First-principles data

HSE06@PBE gives the (010) surface of β-Ga2Se3 in Cc (5.8 Å film) a valence band maximum below the vacuum level of 6.10 eV.

PBE0@PBE predicts that a sheet of Ga2BiSbTe6 (remark: doubtful) has a valence band maximum below the vacuum level of 5.86 eV.

DFT (PBEsol) gives a neutral Te-on-As antisite (Te_As) in a sheet of As₂Te₃ (30-site supercell) (remark: doubtful: it relaxed to a cell whose proportions differ from the given one's by over 8%) a valence band maximum below the vacuum level of 4.42 eV.

PBE+D3(BJ) gives a 2D sheet of LiBiCl₄ in C2/m (2-layer) a valence band maximum below the vacuum level of 7.42 eV.

HSE06 hybrid DFT gives a 2D sheet of 2H-WSSe in P6₃mc (4-layer) (remark: doubtful: the run may have ended in a false, metastable or unconverged electronic or spin state) a valence band maximum below the vacuum level of 5.76 eV.

PBEsol+D3 predicts that the (110) surface plane of rock-salt MgSe (3.9 Å thick film) has a valence band maximum below the vacuum level of 5.18 eV.

revTPSS gives the (112̄0) surface plane of SiGe in P3̄m1 (d_slab = 11.9 Å, hydrogen termination) a valence band maximum below the vacuum level of 4.52 eV.

HSE06 hybrid DFT predicts that the (101̄0) surface plane of ScAlN₂ in R3̄m (5.3 Å thick film) has a valence band maximum below the vacuum level of 5.03 eV.

PBE0@PBE predicts that the (112̄0) surface plane of CdZnS₂ in P3m1 (3.9 Å thick film) has a valence band maximum below the vacuum level of 7.40 eV.

HSE06@PBE gives a thin (110)-oriented layer of CdTe (~9 Å thick) a valence band maximum below the vacuum level of 5.72 eV.

HSE06 hybrid DFT predicts that a 2D sheet of Sb₂SeTe₂ in R3m (2-layer) (remark: doubtful) has a valence band maximum below the vacuum level of 5.49 eV.

HSE06 hybrid DFT predicts that a sheet of Zr2Se3S in Cm (1 layer) (remark: doubtful) has a valence band maximum below the vacuum level of 6.17 eV.

DFT (PBE) gives the (112̄0) surface plane of YScAlN₃ in P3m1 (6.4 Å thick film) a valence band maximum below the vacuum level of 3.14 eV.

HSE06@PBE gives the (101̄0) surface plane of In₃Al₃SbP₂As₃ in P31m (6.2 Å thick film) a valence band maximum below the vacuum level of 5.66 eV.

HSEsol predicts that the (112̄0) surface plane of Mg₂CdZn₂S₅ in R3m (3.9 Å thick film) has a valence band maximum below the vacuum level of 6.83 eV.

DFT (PBEsol) gives the (112̄0) surface plane of CdMgTe₂ in P3m1 (4.6 Å thick film) a valence band maximum below the vacuum level of 5.85 eV.